Calculated properties

According to PBEsol ΔSCF on r2SCAN+rVV10 geometries, a Cl atom (bonded to Hf; accepting an H bond from O; Cl-Hf 2.37 Å; one of 2 alike) of intact adsorbed HfCl4 on (101)-oriented α-cristobalite SiO2 with a single-silanol surface concentration of 4.9 × 10¹⁴ cm⁻² (surface coverage 0.61 nm⁻²) (remark: not checked against measurements) has a Cl 2p3/2 core-level shift (CLS) from the line of Cl bound to Hf in gas-phase HfCl4 of -1.30 eV.

At the r2SCAN+rVV10 level, the reaction HfCl4 → HfCl3* + Cl* at a full inhibitor layer of acetic acid (bound by AcOH + OH* → C2H3O2* + H2O; 5.7 per nm²), less one molecule per cell, on (0001) surface of wurtzite CoO bearing 5.7 bridging OH groups per square nanometre, representing cobalt native oxide (supercell area of 1.40 nm²) (remark: not checked against measurements; from a constrained structure, not a true saddle) shows a transition-state energy referenced to the reactants at infinite separation of -1.87 eV, an energy barrier with respect to the adsorbed state of 0.28 eV and a TS energy on the inhibited surface relative to that on the uninhibited surface, each at its best site of 0.89 eV.

At the PBEsol on r2SCAN geometries level, molybdenum in place of an ruthenium atom in amorphous Ru50Ta50 (sample mean, one value per site) (remark: the same calculation in r2SCAN missed its lab check; a learned potential made the glass; only 2 sites gave a value; sites were chosen for an easy hop of the host's atom) shows a relative activation energy for vacancy hopping vs Ru (barrier difference less binding) of -0.20 eV.

At the LAK on r2SCAN geometries level, an In atom (bonded to 6 O; to 5 O without the defect; 2.69 Å from the defect) at interstitial H (charge -1; as a hydroxyl; nearest metals In at 2.5 Å, In at 2.7 Å, Ga at 2.9 Å, In at 3.0 Å and Ga at 3.0 Å) in reduced-density amorphous InGaZnO4 (ρ = 5.53 g cm⁻³) (remark: such values missed their lab check, which had only other elements; a learned potential made the glass; it may ionize in a larger cell; metals trap two of the electrons, and in HSE06 such forms are almost never as stable as charge +1) shows a quadrupole coupling constant C_Q of ¹¹⁵In of -313 MHz.

At the HSE06 hybrid DFT level, Pb at the Al position (Pb_Al) in AlAs (remark: a lower state may be missing; this method missed its lab check on levels) shows a no-phonon line energy for hole trapping by the defect in charge state 0 of 1.60 eV, a lattice relaxation energy for hole capture by the 0 charge state of 0.25 eV, a mean energy of the phonons coupled to hole capture by a centre of charge 0 of 35 meV, a lower bound to the Huang-Rhys S factor for hole capture at a centre in charge state 0 of 7.1, a classical barrier height E_b for nonradiative h⁺ capture at q = 0 of 1.83 eV and a peak photon energy emitted if hole capture by the 0 charge state is radiative of 1.35 eV.

At the DFT (PBEsol) level, rutile-phase TiO2 with 1 substitutional Si on the Ti sublattice per 8-formula-unit supercell ((110) film coherently strained to IrO2, space group Cm, axes of the ideal rutile cell with a ≤ b) (remark: not checked against measurements; for one orientation of the dopants) shows a unit-cell dimension a of 4.470 angstrom, a lattice parameter b of 4.470 angstrom, a cell parameter along the c axis of 3.154 angstrom, a volume per f.u. of 31.51 Å^3 and a maximum lattice angle deviation from 90° of 1.2 °.

At the ωB97M-V//ωB97X-D3(BJ) level, the removal of CO from gaseous BH2(CO) to leave BH2 (remark: not checked against measurements) shows a D_0 of 2.28 eV.

At the r2SCAN meta-GGA level, V_O with added N near the a-HfO2/a-InGaZn4O7 interface (2.7 Å from interface 1 on the amorphous InGaZn4O7 side) (remark: one site in one model; a metastable level in HSE06; the glass itself may hold the carrier; includes a wider rearrangement of the stack; the same calculation in HSE06 missed its lab check) shows a Fermi level above the amorphous InGaZn4O7 VBM at which charge states +2 and +1 have equal formation energy of 1.11 eV.

According to PBE0-D3(BJ), gaseous Sb(iBu)Cl2 has a magnitude of the dipole moment of 3.45 D, a HOMO energy level of -7.37 eV, a calculated HOMO–LUMO gap of 5.85 eV, a zero-point correction of 325.3 kJ mol⁻¹, a standard entropy S° at 298 K of 436 J/(mol K) and a harmonic frequency of the strongest IR band of 350 cm^-1.

At the r2SCAN meta-GGA level, Ni solute atom at the [1-10]-axis Σ3 symmetric tilt CSL boundary on the (111) plane of bcc W (lowest-energy site, one solute atom per 0.70 nm²) shows a distance between the nickel solute and its closest tungsten neighbor of 2.27 angstrom, a Bader charge on the Ni solute atom of -0.70 e and a volume of the Voronoi polyhedron around the Ni solute of 13.4 Å^3.

According to DFT (PBEsol), N atom adsorption on the (110) surface of Mo [Im-3m, No. 229] (unreconstructed, with the step along [1-11], on the vicinal (5 4 -1) surface with terraces 11.5 Å wide, one N per 8.1 Å of step, with N at the step, bonded to 1 Mo of the terrace, 2 Mo of the step's foot and 1 Mo of the step's edge) has a Δz above the unrelaxed step-edge atoms of -0.92 angstrom, a Δx from the unrelaxed step edge (+x towards the lower terrace) of 2.10 angstrom and a shortest N-Mo interatomic distance of 2.04 angstrom.

According to RPBE on r2SCAN+rVV10 geometries, a shorted capacitor of wurtzite Al0.67Sc0.33N (0001) on Ti-ended TiN(111) and under Ru(0001) (8 cation planes thick, ordered alloy with zigzag chains of the rarer cation, rock-salt TiN and hcp Ru strained to fit the film, abrupt single-domain model, polarized toward the top interface) (remark: the same calculation in HSE06 missed its lab check; the bottom electrode is strained by up to 5.6%) has an n-type SBH (polarization away from the interface) of 0.60 eV, an electron barrier Φ_e at the interface with positive bound polarization charge of 1.47 eV, a φ_Bp at the interface where P points from the electrode into the film of 2.42 eV and a Schottky barrier for holes Φ_Bp (P toward the contact) of 1.55 eV.